First-principles data

NH2/OH/NH-terminated amorphous Si2N2O (1.7, 3.4 and 3.4 groups/nm², respectively), reaction N-H* + SiMe3(NMe2) → N-SiMe3* + HNMe2 (SiMe3(NMe2) = (dimethylamino)trimethylsilane), supercell area of 1.18 nm²
functional: r²SCAN+rVV10
remark: its edge-sharing tetrahedra may be unusually reactive; one patch of a glass that a learned potential made; the slab has a lower form
d_Si-N (new bond, product state): 1.77 Å

Si(100)-(2×1):Cl with one Cl per dimer atom, etch step (*Si)2(*SiCl)SiCl + NH3(g) → (*Si)2(*SiCl)Si(NH2) + HCl(g) (NH3 replacing Cl), in-plane cell area of 1.18 nm²
functional: r²SCAN+rVV10
length of the new silicon–nitrogen bond in the reaction product: 1.71 Å

amorphous Si3N4 with 4.3 NH2 and 4.3 NH per 100 Å² of surface, reaction N-H* + SiH3(NiPr2) → N-SiH3* + HNiPr2 (SiH3(NiPr2) = (diisopropylamino)silane), supercell area of 1.16 nm²
functional: r²SCAN+rVV10
remark: its edge-sharing tetrahedra may be unusually reactive; one patch of a glass that a learned potential made; the slab has a lower form
d_Si-N (new bond, product state): 1.70 Å

amorphous SiO2 with 4.1 OH per nm², reaction OH* + BuNH2 → C4H10N* + H2O (BuNH2 = butylamine), 1.45 nm² cell
functional: r²SCAN+rVV10
remark: one patch of a glass that a learned potential made; the slab has a lower form
d_Si-N (new bond, product state): 1.71 Å
d_H-O (new bond, product state): 1.00 Å